Calculated properties

TbHg3 intermetallic in P63/mmc by r2SCAN meta-GGA → lowest plasmon 9.34 eV, width of hyperbolic range 0.00 eV
Ir6GaAl5 in Cmmm by r2SCAN meta-GGA → lowest plasmon 20.02 eV, width of hyperbolic range 0.00 eV
molybdenum aluminum carbide Mo3Al2C in P4132 by r2SCAN meta-GGA → lowest plasmon 20.62 eV
NbVC in P3m1 by r2SCAN meta-GGA → lowest plasmon 19.64 eV, width of hyperbolic range 0.00 eV
barium copper arsenide BaCu8As4 in I4/m by r2SCAN meta-GGA → lowest plasmon 13.60 eV, width of hyperbolic range 0.00 eV
TaW intermetallic in Imma by r2SCAN meta-GGA → lowest plasmon 21.66 eV, width of hyperbolic range 0.00 eV
niobium ruthenium silicide NbRu5Si4 in P4/mmm by r2SCAN meta-GGA → lowest plasmon 23.92 eV, width of hyperbolic range 0.00 eV
Ru2PdAl3 intermetallic in P4/mmm by r2SCAN meta-GGA → lowest plasmon 20.45 eV, width of hyperbolic range 0.00 eV
AuCuMg3RhY3 in P-6 by r2SCAN meta-GGA → lowest plasmon 11.97 eV
ScRuPdAl in F-43m by r2SCAN meta-GGA → lowest plasmon 14.12 eV
zirconium palladium hydride Zr2PdH2 in I4/mmm by r2SCAN meta-GGA → lowest plasmon 15.37 eV
CuBSe2 in C2/m by r2SCAN meta-GGA → lowest plasmon 18.84 eV
Mg3Ni2Ga in Fd-3m by r2SCAN meta-GGA → lowest plasmon 13.65 eV
ruthenium zinc silicide Ru5ZnSi4 in P4/mmm by r2SCAN meta-GGA → lowest plasmon 23.66 eV, width of hyperbolic range 0.00 eV
lanthanum palladium antimonide LaPdSb2 in P4/nmm by r2SCAN+rVV10 → lowest plasmon 13.62 eV
Ni2CuSb in Fm-3m by r2SCAN meta-GGA → lowest plasmon 19.39 eV